Computed values

bare α-Al2O3 (0001) substrate, B atom (in BCl2; bonded to 2 Cl, and to O of the surface) of the adsorbed product of the step BCl3 → BCl2* + Cl*, adsorbed at a surface density of 0.73 × 10¹⁴ per cm²
functional: r2SCAN on r2SCAN+rVV10 geometries
remark: the product may have lower forms; less sure, as electrons probably drifted into a level that the hole pulls down
Bader charge of B (with the core hole, counting its charge): 1.17 e
adsorbate's gain of Bader electrons with the core hole (which overstates the charge transfer): 0.65

bare (0001) face of beta-Si3N4, B atom (in BF2; bonded to 2 F, and to N of the surface) of reacted BF3 (split into BF2 (on N and Si) and F (on Si)), adsorbed at a surface density of 0.67 × 10¹⁴ per cm²
functional: r2SCAN on r2SCAN+rVV10 geometries
remark: the surface is metastable, as it has a lower form; other products may be lower
Bader charge of B (ground state): 2.36 e

Ru-site B in amorphous Ru70Ta30, averaged over sites
functional: DFT-r2SCAN
remark: a learned potential made the glass
Bader charge of B: -0.47 e
Bader volume of B: 9.0 Å³
magnetic moment of B: 0 μB
distance from B to its nearest atom: 2.19 Å

hexagonal vanadium aluminium carbide [P63/mmc], V_C–B complex, nearest neighbors of B: 6 V
functional: DFT-r2SCAN
Bader charge of B: -1.40 e
Bader volume of B: 10.5 Å³

pristine AlN(10-10), B atom (in BF2; bonded to 2 F, and to N of the surface) of reacted BF3 (split into BF2 (on Al and N) and F (on Al)), adsorbed at a surface density of 1.08 × 10¹⁴ per cm²
functional: r2SCAN on r2SCAN+rVV10 geometries
remark: other products may be lower
Bader charge of B (ground state): 2.35 e

h-boron nitride, magnesium on the boron site next to antisite boron on the nitrogen sublattice, at the measured lattice, charge +1, atom: B with 2 N at 1.45 to 1.46 Å, 1.5 Å from the defect
functional: DFT-r2SCAN
remark: the vacancy's electrons may be shared out unevenly
Bader charge of B (ground state): 1.19 e
change in the Bader charge of B (from the perfect crystal): -1.03 e

4H-carborundum [P63mc], sulfur on the carbon site next to boron on the silicon site, 4H polytype, charge +1, on the Si site with 4 C at 1.88 to 1.89 Å and the C site with 4 Si at 1.88 to 1.90 Å, atom: B with 3 C at 1.69 Å and 1 S at 2.07 Å, part of the defect
functional: DFT-r2SCAN
Bader charge of B (ground state): 1.74 e

B on Mo's site in amorphous Mo2C, mean over sites
functional: DFT-r2SCAN
remark: a learned potential made the glass
Bader charge of B: -0.29 e
Bader volume of B: 9.3 Å³
magnetic moment of B: 0 μB
distance from B to its nearest atom: 1.91 Å